Computed values

| formula | space group | method | number of 5p electrons per barium atom in filled states | occupied Ba 5p band centre relative to E_F [eV] | number of 4d electrons per rhodium atom in filled states | occupied Rh 4d band centre relative to E_F [eV] | number of 5d electrons per platinum atom in filled states | occupied Pt 5d band centre relative to E_F [eV] |
|---|---|---|---|---|---|---|---|---|
| Ba8RhPt2In | P2/m | r2SCAN meta-GGA | 6.0 | -14.17 | 9.1 | -1.66 | 9.6 | -2.84 |